crystal & theory & remark & result \\
\hline
one Ne atom on free-standing monolayer 1H-WSe2 with one Se vacancy in the upper face & transition-state theory on r2SCAN+rVV10 & not checked against measurements; bonds of the sheet break open; new bonds form within the sheet; rough, by a factor of ten or more; no tunnelling & log10 of the crossing frequency in s⁻¹ through a single pore from the gas at 1 bar, 25 °C -111.8; log10 of the pre-exponential factor in s⁻¹ for permeation per pore from the gas at 1 bar and 25 °C 5.8; log10 of the crossing frequency in s⁻¹ through a single pore from the gas at 1 bar, 400 °C -46.0; log10 of the pre-exponential factor in s⁻¹ for permeation per pore from the gas at 1 bar and 400 °C 6.1 \\
one Se atom on free-standing pristine monolayer 1H-WS2 & transition-state theory on r2SCAN+rVV10 & not checked against measurements; bonds of the sheet break open; new bonds form within the sheet; the atom probably desorbs more easily than it passes; rough, by a factor of ten or more; no tunnelling & log₁₀(k/s⁻¹) for through-sheet barrier crossing from the landing site at 25 °C -116.4; log10 k₀ (s⁻¹) for barrier crossing through the sheet from the landing site at 25 °C 11.6; log₁₀(k/s⁻¹) for through-sheet barrier crossing from the landing site at 400 °C -45.1; log10 k₀ (s⁻¹) for barrier crossing through the sheet from the landing site at 400 °C 11.6 \\
one B atom on free-standing monolayer 1H-MoS2 with two S vacancies, one in each face and as close as they can be & transition-state theory on rev-vdW-DF2 on r2SCAN+rVV10 geometries & not checked against measurements; bonds of the sheet break open; only between two bound sites, not for getting free; leaving the opening costs more; rough, by a factor of ten or more; no tunnelling & log₁₀(k/s⁻¹) for through-sheet barrier crossing from the landing site at 25 °C 1.2; log₁₀(k/s⁻¹) for through-sheet barrier crossing from the landing site at 400 °C 7.7 \\
system of one Cl atom and a single unsupported 1H-WSe2 sheet without defects & transition-state theory on RPBE-D3(0) on r2SCAN+rVV10 geometries & not checked against measurements; bonds of the sheet break open; new bonds form within the sheet; the atom probably desorbs more easily than it passes; rough, by a factor of ten or more; no tunnelling & log₁₀(k/s⁻¹) for through-sheet barrier crossing from the landing site at 25 °C -107.5; log₁₀(k/s⁻¹) for through-sheet barrier crossing from the landing site at 400 °C -41.4 \\
one He atom on free-standing graphene with a divacancy rebuilt as three pentagons and three heptagons & transition-state theory on HSE06-D3(BJ) on r2SCAN+rVV10 geometries & not checked against measurements; rough, by a factor of ten or more; no tunnelling & log10 of the crossing frequency in s⁻¹ through a single pore from the gas at 1 bar, 25 °C -75.2; log10 of the crossing frequency in s⁻¹ through a single pore from the gas at 1 bar, 400 °C -29.7 \\